crystal & space group & system & theory & remark & result \\
\hline
orthorhombic W3MoGeSi7 & Imm2 & Nb_W (next to 1 Ge and 9 Si), 1 out of 9 & DFT-r2SCAN & - & substitution energy -0.5 eV \\
WGe2 & I4/mmm & Zn substituting for Ge, 1 in 18 & DFT-r2SCAN & - & lattice constant a 3.315 Å; lattice constant c 8.207 Å; mean distance from the doped site to its 10 nearest neighbours 2.721 Å; change in volume per atom -0.211 % \\
cubic Ag3ZnIn8 (111) surface & Pm-3m & 11.3 Å slab & DFT-r2SCAN & doubtful & density of states within about 0.2 eV of the Fermi level 0.425 states/eV per atom \\
trigonal Ru3IrCo3 & P3m1 & Ni_Co (site 1 of 6), 5.56% Ni doping & DFT-r2SCAN & - & density of states within about 0.4 eV of the Fermi level 0.924 states/eV per atom; spin polarisation near the Fermi level -15.60 %; net spin moment of the cell 33.19 μB; largest spin moment on one atom 2.039 μB \\
MoFe3Si2 & P4/mmm & - & DFT-PBEsol & - & density of states within about 0.4 eV of the Fermi level 0.652 states/eV per atom \\
hexagonal Mg3Y3PtPd2 & P-62m & - & DFT-r2SCAN & - & formation energy -0.8 eV per atom \\
tetragonal SrZnSb2 (100) surface & I4/mmm & 8.7 Å slab & HISS & - & theoretical smallest direct gap 0.326 eV \\
monoclinic ScBi2S4Br & C2/m & S_Bi×, 48 atoms per supercell & DFT-r2SCAN & - & net spin moment of the cell 1 μB; largest spin moment on one atom 0.226 μB \\